Computed values

When the Y₄RuPt₃ (110) surface [P4/mmm, No. 123] (t_film = 4.8 Å) is calculated with r²SCAN+SOC, the vacuum work function is 3.0 eV. When an isolated sheet of NbMoS₃Se is calculated with PBEsol (remark: doubtful), the vacuum work function is 5.8 eV. When Ag4TeSe3S2 [Cm] is calculated with r2SCAN, the density ρ is 5.847 g/cc, the mean NN distance is 2.438 Å, the cell length a is 16.65 Å, the b-axis length is 4.212 Å, the unit-cell edge length c is 6.971 Å and the β (conventional cell) is 92.22 °. We ran MACE-MPA-0 (machine-learned potential) on the CaPdNiP₂ (100) surface [I4̄m2, No. 119] (t_film = 4.0 Å) and found that its surface formation energy is 0.9 J/m². We ran HSE06 on the (110) surface of Zr2N2O [C2/m] (11.7 Å film) and found that its E_vac − E_CBM is 2.8 eV. We ran PET-OMAD-S (machine-learned potential) on the PtAgBi₂ (101̄0) surface [P3̄m1, No. 164] (t_film = 11.5 Å) and found that its surface formation energy is 0.6 J/m². We ran PBEsol on the (110) surface of HfTiTe4 [Imma] (8.3 Å film) and found that its calculated E_gap is 0.0 eV. When MgCd₂Hg₂Te₅ [R3m, No. 160] is calculated with HSE06, the volume is 35 Å3/atom. When an isolated sheet of Hf₂TaSe₆ [C2/m, No. 12] (2 monolayers) is calculated with r²SCAN+D3(BJ), the cleaving energy is 0.4 J/m². When the Fe₂PtNi (112̄0) surface [R3̄m, No. 166] (t_film = 7.8 Å) is calculated with PBEsol, the surface formation energy is 2.3 J/m². When the Sr₄SbBr₅ (010) surface [C2/m, No. 12] (t_film = 9.2 Å) is calculated with HSE06, the calculated minimum vertical band gap is 1.692 eV. We ran HSE12s on Ti₃PtSe₆ [R3̄, No. 148] (remark: doubtful: the average over energy may be far from the value at the Fermi level itself, and can even change the other way) and found that its density of states within about 0.4 eV of the Fermi energy is 0.334 states/eV per atom. When the CaAu₂AgAl₂ (112̄0) surface [P3̄m1, No. 164] (t_film = 4.4 Å) is calculated with r²SCAN+SOC (remark: doubtful), the density of states within about 0.2 eV of the Fermi energy is 0.598 states/eV per atom. We ran LDA on P substituting for S (next to 3 Ti) in TiMoS₂Se₂ [P3m1, No. 156] (1 out of 8) and found that its density of states within about 0.4 eV of the Fermi energy is 0.287 states/eV per atom. We ran WC on the Ba₂PtPdGa₆ (112̄0) surface [R3̄m, No. 166] (t_film = 13.1 Å) (remark: doubtful: the cells may differ in a second way, such as a distortion that only some of them made, so their differences needn't come from the stated change) and found that its density of states within about 0.2 eV of the Fermi energy is 0.354 states/eV per atom. We ran PET-OMat-S (machine-learned potential) on NiRu3Co4Si3Ge [Pm] (remark: doubtful: the cell and its end members may not have kept one structure) and found that its energy of mixing ΔE_mix (reference states: Ru₄Co₄Si₃Ge and Ni₄Co₄Si₃Ge, both in space group Pm) is 5.715 meV atom⁻¹. When NiAuAgIn₂ [P3m1, No. 156] is calculated with PBEsol, the stiffness matrix element C33 is 173.6 GPa, the stiffness matrix element C44 is 33.95 GPa, the Poisson's ratio ν_H in the Hill approximation is 0.389, the longitudinal wave velocity of the polycrystalline aggregate is 3.618 km/s, the speed of sound (shear waves, polycrystal) is 1.544 km/s and the Debye temperature from elastic constants is 196.1 K. When Cs₃TlK₄S₄ [Pm, No. 6] is calculated with TASK, the median of the energy distribution of optical transitions is 7.997 eV. We ran PET-OMat-S (machine-learned potential) on CrPd2Ag [P4/mmm] and found that its volume is 16 Å3/atom. When the PdNiIn₂Bi (112̄0) surface [P3m1, No. 156] (t_film = 8.9 Å) is calculated with r2SCAN, the vacuum work function is 4.3 eV. We ran PBEsol on Ca2Rh6B [Fm-3m] and found that its incompressibility is 172 GPa. When Ca₄Bi₂O [I4/mmm, No. 139] is calculated with vdW-DF3-opt1, the calculated largest energy gap near the Fermi level is 0.846 eV and the calculated E_LUMO − E_HOMO is 0.846 eV. When a neutral Cd-on-In antisite defect in spinel cadmium indium selenide (28-atom cell, μ_i = μ_i(pure element)) is calculated with r2SCAN, the formation enthalpy is 1.2 eV. We ran LDA on Sb substituting for Se in 2H-tantalum diselenide [P6₃/mmc, No. 194] (25% Sb-doped) and found that its density of states within about 0.4 eV of the Fermi energy is 0.577 states/eV per atom. We ran SCAN+rVV10 on Y₂IrSi₂ [P4/mbm, No. 127] and found that its density of states within about 0.2 eV of the Fermi energy is 0.472 states/eV per atom. We ran PBEsol+D3(BJ) on the Cs₂CaCdI₆ (101̄0) surface [P3̄m1, No. 164] (t_film = 21.4 Å) and found that its ionisation energy is 5.5 eV. We ran HSE06 on a (001) film of Ag4Cu (about 9 Å thick ({111} on the underlying cubic axes), with Li for the outermost Ag) and found that its density of states within about 0.2 eV of the Fermi energy is 0.259 states/eV per atom. We ran r2SCAN on the InAuCuBi (112̄0) surface [P3m1, No. 156] (t_film = 6.5 Å) and found that its surface formation energy is 0.7 J/m². We ran r²SCAN+D3(BJ) on Sn₂SSe₃ [Cm, No. 8] and found that its volume is 26 Å3/atom. When a neutral Pd vacancy in CoPdO3 [R-3] (40-atom cell, from the pure elements) is calculated with r2SCAN, the formation enthalpy is 0.0 eV. When B2AsP [P-4m2] is calculated with r2SCAN, the calculated E_gap is 1.3 eV. We ran HSE06 on MgY₂HfO₆ [P2₁/c, No. 14] and found that its cell length a is 5.390 Å, its b-axis length is 5.657 Å and its unit-cell edge length c is 9.502 Å.